First-principles data

| crystal | system | theory | remark | ε(-1/-2) − E_VBM, a-Si₃N₄ [eV] |
|---|---|---|---|---|
| interstitial oxygen near the interface of SiO₂ on Si₃N₄ | on the a-SiO₂ side, 5.5 Å from interface 1, bonds to Si: 2 at charge 0, 2 at charge -2 | TASK | one site in one model; a metastable level in HSE06; not converged with the cell's size; its depth differs with its charge; the same calculation in HSE06 missed its lab check | 1.04 |